First-principles data

PET-OMat-S (machine-learned potential) gives Fe6Pt3PdNi2 (P4/mmm) an elastic stiffness constant C44 of 122.0 GPa and a Poisson's ratio νH in the Hill approximation of 0.059.